Simulation summary

Compound & Space group & Method & Result \\
\hline
Ag8Cr3O12I2 & P6_3/m, No. 176 & DFT-r2SCAN & nearest-neighbour Cr–O distance 1.63 Å; nearest-neighbour Ag–O distance 2.38 Å; nearest-neighbour Ag–I distance 2.80 Å \\
Cm3Si2S8Br & C2/c, No. 15 & DFT-r2SCAN & nearest-neighbour Si–S distance 2.11 Å; nearest-neighbour distance d(Cm–S) 2.87 Å; nearest-neighbour distance d(Cm–Br) 2.94 Å \\
Ca5GaSi2 & I4/mcm & DFT-r2SCAN & shortest Si–Si distance 2.41 Å; nearest-neighbour Ca–Si distance 3.09 Å; nearest-neighbour Ca–Ga distance 3.29 Å \\
Sc6Zn3Ga & P2_1/m, No. 11 & DFT-r2SCAN & nearest-neighbour Sc–Zn distance 2.73 Å; nearest-neighbour Sc–Ga distance 2.74 Å; shortest Sc–Sc distance 2.96 Å \\
Ba12CuAu5 & C2/m, No. 12 & r²SCAN+rVV10 & nearest-neighbour Ba–Cu distance 3.22 Å; nearest-neighbour Ba–Au distance 3.25 Å \\
Ba2AuGe3 & Fmmm, No. 69 & DFT-r2SCAN & shortest Ge–Ge distance 2.51 Å; nearest-neighbour Au–Ge distance 2.57 Å; nearest-neighbour Ba–Ge distance 3.51 Å; nearest-neighbour Ba–Au distance 3.56 Å \\
SrLa5N6 & C2/m, No. 12 & DFT-r2SCAN & nearest-neighbour La–N distance 2.52 Å; nearest-neighbour Sr–N distance 2.75 Å \\
La2MgCBi & P4/mmm, No. 123 & r²SCAN+rVV10 & nearest-neighbour Mg–C distance 2.22 Å; nearest-neighbour La–C distance 2.66 Å; nearest-neighbour La–Bi distance 3.47 Å \\